Computed values

## amorphous form of InGaZnO4, O atom (bonded to 3 In and 1 Ga; 3.51 Å from the defect) at interstitial H (charge +1; as a hydroxyl; nearest metals Ga at 2.5 Å, Zn at 2.6 Å, Zn at 2.7 Å, In at 2.7 Å and Zn at 3.1 Å)
r2SCAN results
remark: such values missed their lab check; a learned potential made the glass
¹⁷O quadrupole coupling constant (C_Q): -2.75 MHz
η_Q: 0.74